Simulation summary

formula; system; functional; remark; average formation energy ΔE_form per adsorbed species at 4.8 adsorbates/nm², with gaseous CH₄, NH₃ and H₂ as references [eV]
adlayer of Me-amd on Al-terminated θ-CuAl2(001); 1.46 nm² cell, Me-amd: N,N'-dimethylacetamidinate; rev-vdW-DF2; "not checked against measurements; the surface itself rearranges; at best metastable in rev-vdW-DF2; may be far too high, as forms that rebuild the surface were set aside"; 3.96